First-principles data

Zr$_{5}$HTe$_{4}$ (I4/m) was studied in r2SCAN, from the Fermi surface, where its mean plasma frequency equals 2.47 eV.
Within r2SCAN+rVV10, Cd5Te4Cl2 (P-4m2) is found to have a density-of-states mass of the electrons of 0.12 mₑ, an electron mass in the lightest direction of 0.13 mₑ, an electron mass in the heaviest direction of 0.13 mₑ, an electrons' distance to the next band at their edge of 1.71 eV, a density-of-states mass of the holes of 2.47 mₑ and a hole mass in the lightest direction of 0.46 mₑ.
Within r2SCAN+U, VLi$_{2}$O$_{3}$ (C2/c) (remark: the magnetic order is undecided) is found to have a net moment of 0.17 μB/atom.
GaLiPo$_{2}$ (Pna2$_{1}$) was studied in r2SCAN+rVV10, where its density equals 6.32 g/cm³ and its cohesive energy equals 2.86 eV/atom.
When GeSb4Te7 (P-3m1) is measured, the formation enthalpy is -135.32 kJ/mol (layered tetradymite-like, 298 K, silver-saturated, extrapolated from 455-505 K, EMF of galvanic cells). hexagonal GST-147 (P$\bar{3}$m1) was studied in r2SCAN+D4, where its energy of formation equals -0.11 eV/atom.
Within r2SCAN+rVV10, SrNbO2N (I4cm) is found to have an energy of formation of -2.60 eV/atom.
Within r2SCAN+rVV10, PdAgCs$_{2}$I$_{5}$ (P4/mmm) is found to have a density of 5.05 g/cm³, an energy above competing phases of 24 meV/atom and a cohesive energy of 2.76 eV/atom.
Within PBE, Sn$_{3}$In$_{4}$Ca (P4/mmm) is found to have a net moment of 0.00 μB/atom.